First-principles data

According to r²SCAN+rVV10, the reaction Zr(C2H5)* + F* + Zn(C2H5)2(g) → Zr(C2H5)2* + ZnF(C2H5)(g) at a top Zr atom (originally bonded to 6 F; already out on the surface, 6.4 Å from its lattice site) on fluorinated monoclinic ZrO2(-111), with 18.0 F per nm² (in a rebuilt form of the surface, 1.33 nm² cell) (remark: not checked against measurements; includes a rearrangement of the surface; the surface has many rebuilt forms, and lower ones may exist; the surface is metastable, as it has a lower form) has a reaction energy of the ligand's uptake of 1.38 eV.

According to r²SCAN+rVV10, the reaction Hf(OiPr)3* + F* + iPrOH(g) → Hf(OiPr)4* + HF(g) at a top Hf atom (originally bonded to 6 F) on HfF4(100) surface (1.52 nm² cell) (remark: not checked against measurements; a state may be metastable) has a reaction energy of the ligand's uptake of 0.42 eV.

According to rev-vdW-DF2//r²SCAN+rVV10, the reaction Sn(acnac)2* + F* + Hacnac(g) → Sn(acnac)3* + HF(g) (acnac = 4-iminopent-2-en-2-olate) at a top Sn atom (originally bonded to 6 F) on SnF4(001) (1.65 nm² cell) (remark: not checked against measurements; a state may be metastable) has a reaction energy of the ligand's uptake of 0.14 eV.

According to rev-vdW-DF2//r²SCAN+rVV10, the reaction Li* + F* + Hacnac(g) → Li(acnac)* + HF(g) (acnac = 4-iminopent-2-en-2-olate) at a top Li atom (originally bonded to 5 F) on LiF(100) surface (1.18 nm² cell) (remark: not checked against measurements) has a reaction energy of the ligand's uptake of 1.45 eV.

According to HSE06-D3(BJ)//r²SCAN+rVV10, the reaction Zr(tfac)3* + F* + Htfac(g) → Zr(tfac)4* + HF(g) (tfac = trifluoroacetylacetonate) at the added Zr atom (originally bonded to 6 F) on β-phase ZrF4(100) with a single added ZrF4 unit (1.54 nm² cell) (remark: not checked against measurements; a state may be metastable; crowded by its periodic images) has a reaction energy of the ligand's uptake of 0.88 eV.

At the ωB97M-V//r²SCAN+rVV10 level, the reaction Al(NH2)* + F* + NH3(g) → Al(NH2)2* + HF(g) at a top Al atom (originally bonded to 6 F) on α-AlF3(01-12) at the hexacoordinated surface site (1.92 nm² cell) (remark: not checked against measurements) shows a reaction energy of the ligand's uptake of 0.52 eV.

At the r²SCAN+rVV10 level, the reaction Cd* + F* + Sn(acac)2(g) → Cd(acac)* + SnF(acac)(g) at a top Cd atom (originally bonded to 7 F) on CdF2(111) surface (1.50 nm² cell) (remark: not checked against measurements) shows a reaction energy of the ligand's uptake of -0.27 eV.

At the ωB97M-V//r²SCAN+rVV10 level, the reaction Ga(acac)* + F* + Hacac(g) → Ga(acac)2* + HF(g) at a top Ga atom (originally bonded to 6 F) on GaF3(01-12) surface at a six-coordinate site (2.01 nm² cell) (remark: not checked against measurements; a state may be metastable) shows a reaction energy of the ligand's uptake of -0.57 eV.

At the HSE06-D3(BJ)//r²SCAN+rVV10 level, the reaction Cr* + F* + Hacac(g) → Cr(acac)* + HF(g) at a top Cr atom (originally bonded to 5 F) on (01-12) CrF3 at the fivefold site (1.27 nm² cell) (remark: not checked against measurements) shows a reaction energy of the ligand's uptake of -1.16 eV.

At the HSE06-D3(BJ)//r²SCAN+rVV10 level, the reaction Sc(hfac)2* + Hhfac(g) → Sc(hfac)3* + H* (on O) at a top Sc atom (originally bonded to 5 O) on clean Sc2O3(111) surface of the bixbyite phase (1.67 nm² cell) (remark: not checked against measurements; a state may be metastable; crowded by its periodic images; the last uptake includes an O atom's return to its site) shows a reaction energy of the ligand's uptake of -1.89 eV.

At the RPBE//r²SCAN+rVV10 level, the reaction Hf* + F* + HNMe2(g) → Hf(NMe2)* + HF(g) at the added Hf atom (originally bonded to 6 F) on HfF4(100) + 1 HfF4 unit (1.52 nm² cell) (remark: not checked against measurements) shows a reaction energy of the ligand's uptake of 1.11 eV.

At the RPBE//r²SCAN+rVV10 level, the reaction Ga(SCH3)* + CH3SH(g) → Ga(SCH3)2* + H* (on O) at a top Ga atom (originally bonded to 3 O) on bare beta-Ga2O3(010) (1.37 nm² cell) (remark: not checked against measurements; a state may be metastable; the surface is metastable, as it has a lower form) shows a reaction energy of the ligand's uptake of -1.42 eV.

At the HSE06-D3(BJ)//r²SCAN+rVV10 level, the reaction Ga(NMe2)2* + F* + Ga(NMe2)3(g) → Ga(NMe2)3* + GaF(NMe2)2(g) at a top Ga atom (originally bonded to 3 N and 3 F) on GaN(0001) with F at three quarters of a monolayer relative to the top Ga layer (1.40 nm² cell) (remark: not checked against measurements; a state may be metastable; includes a rearrangement of the surface; the polar slab has an unscreened field) shows a reaction energy of the ligand's uptake of 0.88 eV.